{"formula": "2H-MoS2", "sg": "P63/mmc", "case": "vacancy of Mo next to interstitial H, 2H polytype, at the measured lattice, charge -3, atom: S with 2 Mo at 2.35 to 2.36 Å, 2.5 Å from the defect", "xc": "r²SCAN ΔSCF", "remark": "such values missed their lab check, which had only other elements", "final-state contribution to the S 2p core-level shift relative to the perfect crystal [eV]": -0.25}